1. HfO2 in Pca21, Sc on Hf's site next to Zr on Hf's site: HSE06 (remark: shallow levels aren't counted) max. stable charge state 1 e, lowest stable charge state -1 e
2. GaN, (Mg_Ga + V_Ga) complex: HSE06 (remark: Mg_Ga–v_Ga(+2) can rearrange into a lower defect; the host may rearrange around Mg_Ga–v_Ga(+2); Mg_Ga–v_Ga can rearrange into a lower defect; shallow levels aren't counted) max. stable charge state 2 e
3. alpha-quartz SiO2, (C_Si + S_O) complex: HSE06 (remark: C_Si–S_O can rearrange into a lower defect; the host may rearrange around C_Si–S_O(+2); shallow levels aren't counted) max. stable charge state 2 e
4. 3C-SiC, (C_Si + N_C) complex: HSE06 (remark: shallow levels aren't counted) max. stable charge state 1 e, lowest stable charge state 0 e